AgSO4 (silver(II) sulfate) (#82); r2SCAN+rVV10; density 4.39 g/cm^3; E_hull (compound itself excluded from the hull) 22 meV per atom; cohesive energy (E_coh) 3.97 eV atom⁻¹
YCu2O4 (#88); DFT (r2SCAN); energy cost of O2 loss 2.64 eV per molecule; first-step weight loss due to O2 release 2.9 %